Calculated properties

When the (22-41)[1-100] symmetric tilt grain boundary in AlB2-type TiB2 is calculated with PBEsol (remark: not checked against measurements), the work of separation, W_sep is 6.02 J m-2.
We ran r²SCAN on a missing Si atom (v_{Si}) in hafnon (hafnium orthosilicate) (net magnetization 4 μB (q = +2), 3 μB (q = +1), metastable geometry for q = +1) (remark: the same atoms are lower as another defect; one vibration describes it poorly; from an extrapolated curve; such barriers missed their lab check, and real ones can be far lower) and found that its classical hole trapping barrier from configuration-coordinate potential energy curves, defect charge +1 before capture is 0.35 eV and its Marcus barrier for valence-band hole capture by the +1 charge state is 0.20 eV.
We ran rev-vdW-DF2//r²SCAN+rVV10 on benzene adsorbed on bare monoclinic ZrO2(-111) (coverage 0.75 per nm², intact) and found that its adsorption energy (negative if bound) is -0.72 eV.
When a free-standing 0.58 nm diameter [100] nanowire of RuAl in Pm-3m (6 atoms per repeat, as Al3Ru3, 300 K, current along the wire) is calculated with RPBE on rescaled r²SCAN geometries (remark: not checked against measurements), the ballistic conductance at E − EF = -0.2 eV is 6.31 G₀, the ballistic conductance at E − EF = -0.1 eV is 5.34 G₀, the ballistic conductance at E − EF = +0.1 eV is 5.47 G₀ and the ballistic conductance at E − EF = +0.2 eV is 4.70 G₀.
We ran HSE06 ΔSCF on r²SCAN+rVV10 geometries on a Si atom (bonded to 4 Br, and to O of the surface) of intact adsorbed SiBr4 on a-Al2O3 with OH coverage of 7.2 nm⁻² (areal coverage of 0.90 per square nanometer) (remark: its lab check passed, but had no case like this; one small patch, and a learned potential made the glass; the surface is metastable, as it has a lower form; at best metastable, as a reacted form is lower) and found that its Si 2p3/2 core ionization energy (relative to the vacuum level of the surface with no adsorbate, calibrated using one experimental peak) is 108.31 eV.
We ran r²SCAN+rVV10 on the removal of one surface atom as SiCl3(g) on clean p(2×2)-reconstructed Si(100) surface with asymmetric (buckled) dimers after uptake of 13.5 Cl atoms/nm² (1.18 nm² slab cell) (remark: not checked against measurements; a rebuilt layer, which a real surface needn't reach; an upper bound) and found that its minimum removal energy over the sites sampled, any ligands coming from the surface is 2.33 eV.
When the net ALD reaction MoCl5(g) + 5/2 HCOOH(g) → Mo(s) + 5 HCl(g) + 5/2 CO2(g) is calculated with ωB97M-V with measured sublimation enthalpies (remark: this method missed its lab check), the change in enthalpy on reaction, ΔH, at 298 K is -1.31 eV.
When a freestanding 1.21-nm-thick (100)-oriented thin film of tantalum arsenide in I4_1md, tetragonal (7 ML thick) is calculated with RPBE on rescaled r²SCAN geometries (remark: not checked against measurements), the excess energy with respect to bulk at 0 K is 0.374 eV per atom and the excess energy per unit nominal surface area at 0 K is 2.04 J m-2.